Computed values

HSE gives tetragonal Mg2YSi2 (space group P4/mmm) an energy of formation of -0.43 eV per atom.
DFT-LDA predicts that tetragonal In2GaNSb2 (space group P-4m2) has a density of states within about 0.4 eV of the Fermi level of 0.262 states/eV per atom.
WC predicts that La2Al2Se (space group C2/m) has a density of states within about 0.4 eV of the Fermi level of 0.454 states/eV per atom.
DFT-LDA gives orthorhombic RuGa2 (space group Fddd) (at 3 GPa) a computed smallest direct gap of 0.999 eV.
HSE predicts that cubic Ba2TiFeO6 (space group Fm-3m) has a volume of 12.5 Å³ per atom.
GGA-PBEsol gives Y2Zr3Zn2 (space group R3m) (remark: without LO-TO splitting) a top optical phonon of 202 cm⁻¹.
HSE gives tetragonal AgScPbO4 (space group I-4) a computed band gap of 2.25 eV.
optB88-vdW predicts that BaLu2Se3 (space group P-3m1) has a bulk modulus of 65 GPa.
PET-OMat-S (machine-learned potential) gives ZnCN2 (space group I-4m2) a lowest optical phonon at the zone centre (negative if imaginary) of 188.1 cm⁻¹.
GGA-PBEsol gives MgCN2 (space group P63/mmc) a bulk modulus of 104 GPa.
B1WC predicts that trigonal ordered Zn0.5Hg0.5Te (space group P3m1) has a computed band gap of 0.93 eV.
Stillinger-Weber (force field) gives rhombohedral ordered Hg0.6Zn0.4Te (space group R3m) an elastic constant C44 of 13.73 GPa, a Poisson's ratio (Hill average) of 0.341, a longitudinal speed of sound in a polycrystal of 3.098 km/s, a transverse speed of sound in a polycrystal of 1.521 km/s and an elastic Debye temperature of 161.1 K.
GGA-PBEsol predicts that hexagonal Ni2Al3 (space group P63/mmc) has an elastic constant C33 of 161.9 GPa, an elastic constant C44 of 43.89 GPa, a Poisson's ratio (Hill average) of 0.377, a longitudinal speed of sound in a polycrystal of 6.087 km/s, a transverse speed of sound in a polycrystal of 2.707 km/s and an elastic Debye temperature of 373.0 K.
DFT-LDA predicts that rhombohedral NiTe (space group R-3m) (remark: without LO-TO splitting) has a top optical phonon of 253 cm⁻¹.
GGA-PBEsol predicts that AuPt2 (space group C2/m) (on the lattice of AuCu2) (remark: doubtful) has a density of states within about 0.4 eV of the Fermi level of 1.038 states/eV per atom.
PET-OMAD-S+D3(BJ) (machine-learned potential) gives InAlN2 (space group R-3m) (+1.2% biaxial strain in the (0001) plane) a volume of 10.4 Å³ per atom.